1. Na2CdOTe (space group P4/mmm): vdW-DF2 E_form -1.14 eV/atom
2. SbCu (space group P63/mmc): PET-OMat-S (machine-learned potential) E_form 0.03 eV/atom
3. NbV2S6 (space group R-3): r2SCAN+rVV10 (remark: doubtful) E_form -1.17 eV/atom
4. ordered Hf0.5Zr0.5Sb0.5P0.5 (space group R3m): MS-B86bl E_form -1.06 eV/atom